At the transition-state theory on r2SCAN+rVV10 level, the reaction [C4H7O2]* + MoO2Cl2 → Cl* + [C4H7O2]MoO2Cl* at a full inhibitor layer of butanoic acid (bound by nPrCOOH + OH* → C4H7O2* + H2O; 4.5 per nm²) on a-Al$_2$O$_3$ (7.2 OH/nm²) (1.11 nm² supercell, gas pressure 10 Pa) (remark: not checked against measurements; an unconfirmed saddle; one patch of a glass that a learned potential made; the slab has a lower form; with estimated vibrations) shows a log10 of the forward prefactor in s⁻¹ at 400 °C, with the adsorbed state as the initial state of 12.4 and a log10 of the surface reaction rate constant relative to the adsorbed state, k in s⁻¹, T = 400 °C of 2.8. At the transition-state theory on r2SCAN+rVV10 level, the reaction hexyne → C6H10* (in which the surface's Si-N bond parts; hexyne = 3-hexyne) on non-crystalline Si$_3$N$_4$ with 4.3 surface NH$_2$ and 4.3 surface NH per square nanometer (1.16 nm² supercell, gas pressure 10 Pa) (remark: this method missed its lab check on sticking probabilities; its edge-sharing tetrahedra may be unusually reactive; one patch of a glass that a learned potential made; the adsorbed and transition states count from slightly different forms of the surface; the reference surface relaxed to a lower form; the slab has a lower form; the surface rearranged as it relaxed; with estimated vibrations) shows a log10 of the forward prefactor in s⁻¹ at 250 °C, with the adsorbed state as the initial state of 11.5 and a log10 of the surface reaction rate constant relative to the adsorbed state, k in s⁻¹, T = 250 °C of -7.6. At the transition-state theory on r2SCAN+rVV10 level, the reaction [C2H5S]* + Mo(CO)6 → [C2H5S]Mo(CO)5* + CO at a full inhibitor layer of ethanethiol (bound by EtSH → C2H5S* + ½ H2; 6.1 per nm²), less one molecule per cell, on clean tungsten (110) surface (1.48 nm² supercell, gas pressure 10 Pa) (remark: not checked against measurements; an unconfirmed saddle; other bonds change too; with estimated vibrations) shows a log10 of the forward prefactor in s⁻¹ at 250 °C, with the adsorbed state as the initial state of 10.0 and a log10 of the surface reaction rate constant relative to the adsorbed state, k in s⁻¹, T = 250 °C of 5.5. At the transition-state theory on r2SCAN+rVV10 level, the reaction MoOCl4 → MoOCl3* + Cl* at a full inhibitor layer of bis(dimethylamino)dimethylsilane (bound by SiMe2(NMe2)2 → SiC6H17N2* + ½ H2; 2.0 per nm²), less one molecule per cell, on bare Mo(110) (1.54 nm² cell, gas at 10 Pa) (remark: not checked against measurements; with estimated vibrations) shows a log10 of the forward prefactor in s⁻¹ at 400 °C, with the adsorbed state as the initial state of 13.2 and a log10 of the surface reaction rate constant relative to the adsorbed state, k in s⁻¹, T = 400 °C of 12.5. At the transition-state theory on r2SCAN+rVV10 level, the reaction SiH3(NiPr2) → C6H16NSi* + H* (by C-H scission; SiH3(NiPr2) = (diisopropylamino)silane) at a full inhibitor layer of butanethiol (bound by BuSH → C4H9S* + ½ H2; 6.1 per nm²), less one molecule per cell, on clean copper (111) surface (1.48 nm² supercell, gas pressure 10 Pa) (remark: not checked against measurements; with estimated vibrations) shows a log10 of the forward prefactor in s⁻¹ at 250 °C, with the adsorbed state as the initial state of 12.4 and a log10 of the surface reaction rate constant relative to the adsorbed state, k in s⁻¹, T = 250 °C of -13.0. At the transition-state theory on r2SCAN+rVV10 level, the reaction O-H* + MoCl5 → O-MoCl4* + HCl at a full inhibitor layer of butylphosphonic acid (bound by BuPO3H2 + OH* → PC4H10O3* + H2O; 3.4 per nm²) on amorphous SiO2 with 4.1 OH per nm² (1.45 nm² cell, gas at 10 Pa) (remark: not checked against measurements; a higher saddle may lie on the way; from a constrained structure, not a true saddle; one patch of a glass that a learned potential made; the slab has a lower form; with estimated vibrations) shows a log10 of the forward prefactor in s⁻¹ at 400 °C, with the adsorbed state as the initial state of 12.2 and a log10 of the surface reaction rate constant relative to the adsorbed state, k in s⁻¹, T = 400 °C of -9.0. At the transition-state theory on r2SCAN+rVV10 level, the reaction [C6H5N]H* + Ru(dmpd)2 → [C6H5N]Ru(dmpd)* + Hdmpd (Ru(dmpd)2 = bis(2,4-dimethylpentadienyl)ruthenium) at a full inhibitor layer of aniline (bound by aniline → C6H6N* + ½ H2; 1.9 per nm²) on clean ruthenium (0001) surface (1.57 nm² supercell, gas pressure 10 Pa) (remark: not checked against measurements; a spectator ligand has slipped on or left its metal; with estimated vibrations) shows a log10 of the forward prefactor in s⁻¹ at 250 °C, with the adsorbed state as the initial state of 12.3 and a log10 of the surface reaction rate constant relative to the adsorbed state, k in s⁻¹, T = 250 °C of -8.2. At the transition-state theory on r2SCAN+rVV10 level, the reaction MoOF5* + H2 → MoHF5(OH)* on amorphous HfO$_2$ substrate (OH coverage 6.7 nm⁻²) bearing the MoF$_5$* and F* fragments of MoF$_6$ in a relaxed configuration where Mo has pulled one O off the surface (1.19 nm² supercell, gas pressure 10 Pa) (remark: not checked against measurements; one patch of a glass that a learned potential made; the precursor's own reaction is doubtful; with estimated vibrations) shows a log10 of the forward prefactor in s⁻¹ at 250 °C, with the adsorbed state as the initial state of 11.9 and a log10 of the surface reaction rate constant relative to the adsorbed state, k in s⁻¹, T = 250 °C of -6.9. According to transition-state theory on r2SCAN+rVV10, the reaction [C5H4N]* + Ru(tmm)(CO)3 → [C5H4N]Ru(tmm)(CO)2* + CO (Ru(tmm)(CO)3 = tricarbonyl(trimethylenemethane)ruthenium) at a full inhibitor layer of pyridine (bound by pyridine → C5H4N* + ½ H2; 4.5 per nm²) on bare TiN(100) surface (1.78 nm² supercell, gas pressure 10 Pa) (remark: not checked against measurements; from a constrained structure, not a true saddle; its electronic state is in doubt; with estimated vibrations) has a log10 of the forward prefactor in s⁻¹ at 250 °C, with the adsorbed state as the initial state of 11.3 and a log10 of the surface reaction rate constant relative to the adsorbed state, k in s⁻¹, T = 250 °C of -52.6.